dissociative electron attachment to gas-phase TaCl<sub>3</sub>Br<sub>2</sub> yielding TaCl<sub>3</sub>Br⁻ + Br by B2GP-PLYP-D3(BJ)//ωB97X-D3(BJ) (remark: not checked against measurements; a ground state's spin is unsure) -> thermochemical threshold at 0 K 1.29 eV
gas-phase dissociative electron attachment e⁻ + V(NEtMe) → V⁻ + NEtMe by B2GP-PLYP-D3(BJ)//ωB97X-D3(BJ) (remark: not checked against measurements) -> thermochemical threshold at 0 K 2.45 eV
gas-phase reaction e + RuO<sub>2</sub>H<sub>2</sub> → Ru(O)H<sub>2</sub> + O⁺ + 2e by r2SCAN-D4//ωB97X-D3(BJ) (remark: not checked against measurements) -> thermochemical threshold at 0 K 19.31 eV
reaction RuHF(g) + e⁻ → RuF⁺(g) + H⁻(g) + e⁻ by ωB97M-V//ωB97X-D3(BJ) (remark: not checked against measurements; a ground state's spin is unsure) -> thermochemical threshold at 0 K 10.10 eV
gas-phase electron–HfOI<sub>2</sub> collision process yielding the HfI<sub>2</sub>⁺ fragment ion, a neutral O atom and 2 free electrons by B2GP-PLYP-D3(BJ)//ωB97X-D3(BJ) (remark: not checked against measurements) -> thermochemical threshold at 0 K 14.67 eV
electron-impact fragmentation of InF<sub>3</sub>(C<sub>2</sub>H<sub>4</sub>) gas into the anion InF<sub>3</sub>⁻ and the cation C<sub>2</sub>H<sub>4</sub>⁺ by r2SCAN-D4//ωB97X-D3(BJ) (remark: not checked against measurements) -> thermochemical threshold at 0 K 8.41 eV
the gas-phase dissociative ionization e⁻ + MoO3 → MoO2⁺ + O + 2 e⁻ by ωB97M-V//ωB97X-D3(BJ) (remark: not checked against measurements) -> thermochemical threshold at 0 K 14.33 eV
reaction SnBr<sub>3</sub>I(g) + e⁻ → SnBr<sub>3</sub>⁺(g) + I⁻(g) + e⁻ by B2GP-PLYP-D3(BJ)//ωB97X-D3(BJ) (remark: not checked against measurements) -> thermochemical threshold at 0 K 7.69 eV